Computed values

BaMgZn3 in #131
functional: r²SCAN
nearest neighbours (Mg–Zn): 2.71 Å
nearest neighbours (Zn–Zn): 2.71 Å
nearest neighbours (Ba–Zn): 3.51 Å

RhCu2Al3 in #164
functional: r²SCAN
nearest neighbours (Cu–Al): 2.53 Å
nearest neighbours (Rh–Al): 2.57 Å

TiV5W2 in I4/mmm
functional: r²SCAN
nearest neighbours (Ti–V): 2.65 Å
nearest neighbours (V–V): 2.65 Å
nearest neighbours (V–W): 2.65 Å

TaNiVS4 in #74
functional: r²SCAN
nearest neighbours (Ni–S): 2.17 Å
nearest neighbours (Ta–S): 2.44 Å
nearest neighbours (V–S): 2.44 Å

RbScPuCl6 in #163
functional: r2SCAN+U
nearest neighbours (Sc–Cl): 2.52 Å
nearest neighbours (Pu–Cl): 2.84 Å
nearest neighbours (Rb–Cl): 3.30 Å

Y2Fe2Ge2C in #12
functional: r²SCAN
nearest neighbours (Fe–C): 1.81 Å
nearest neighbours (Fe–Ge): 2.39 Å
nearest neighbours (Y–C): 2.59 Å

CdPaCl6 in #148
functional: r2SCAN+rVV10
nearest neighbours (Cd–Cl): 2.63 Å
nearest neighbours (Pa–Cl): 2.65 Å

ordered Rb0.4K0.6F in #12
functional: r²SCAN
nearest neighbours (K–F): 2.47 Å
nearest neighbours (Rb–F): 2.83 Å

RbHgPdF6 in #5
functional: r²SCAN
nearest neighbours (Pd–F): 1.96 Å
nearest neighbours (Hg–F): 2.22 Å
nearest neighbours (Rb–F): 2.79 Å

LaSn2Sb in #123
functional: r2SCAN+rVV10
nearest neighbours (La–Sb): 3.31 Å
nearest neighbours (Sn–Sn): 3.31 Å

SrNi4GeP2 in #123
functional: r²SCAN
nearest neighbours (Ni–P): 2.20 Å
nearest neighbours (Ni–Ge): 2.37 Å
nearest neighbours (Sr–P): 3.21 Å

Ag2AsSe2S in Cmc21
functional: r2SCAN+rVV10
nearest neighbours (As–S): 2.19 Å
nearest neighbours (As–Se): 2.38 Å
nearest neighbours (Ag–Se): 2.56 Å

NdCoSi3 in I4mm
functional: r²SCAN
nearest neighbours (Co–Si): 2.25 Å
nearest neighbours (Nd–Si): 3.00 Å

ordered Ba0.5Ca0.5 in #129
functional: r²SCAN
nearest neighbours (Ca–Ca): 3.81 Å
nearest neighbours (Ba–Ca): 4.17 Å

RuPdPt2 in #123
functional: r²SCAN
nearest neighbours (Ru–Pt): 2.69 Å
nearest neighbours (Pd–Pd): 2.74 Å

MgAg3Zn4 in #71
functional: r²SCAN
nearest neighbours (Ag–Zn): 2.72 Å
nearest neighbours (Zn–Zn): 2.73 Å
nearest neighbours (Mg–Ag): 2.80 Å

CaMgZn in #57
functional: r²SCAN
nearest neighbours (Mg–Zn): 2.85 Å
nearest neighbours (Ca–Zn): 3.17 Å

CdSb-type ZnSb
functional: r²SCAN
nearest neighbours (Zn–Sb): 2.66 Å
nearest neighbours (Zn–Zn): 2.66 Å

Fe7(P6TeO24)(PO4)6 in #1
functional: r2SCAN+U
nearest neighbours (P–O): 1.50 Å
nearest neighbours (Te–O): 1.89 Å
nearest neighbours (Fe–O): 1.91 Å

ScHf2N2 in #71
functional: r²SCAN
nearest neighbours (Hf–N): 2.21 Å
nearest neighbours (Sc–N): 2.30 Å

La3Au7Ga4 in #12
functional: r²SCAN
nearest neighbours (Au–Ga): 2.59 Å
nearest neighbours (La–Au): 3.15 Å
nearest neighbours (La–Ga): 3.17 Å

SrScIn2 in #51
functional: r²SCAN
nearest neighbours (Sc–In): 3.10 Å
nearest neighbours (Sr–In): 3.49 Å

C9H7BrN2O in #14
functional: r2SCAN+rVV10
nearest neighbours (C–H): 1.08 Å
nearest neighbours (C–N): 1.15 Å
nearest neighbours (C–O): 1.23 Å
nearest neighbours (C–C): 1.39 Å
nearest neighbours (C–Br): 1.90 Å

RhSb2 in #58
functional: r²SCAN
nearest neighbours (Rh–Sb): 2.64 Å